First-principles data

According to AM05, ZrTi4N5 (R-3m) (remark: doubtful: it includes the strain energy of another functional's geometry) has a formation energy of -2.06 eV/atom.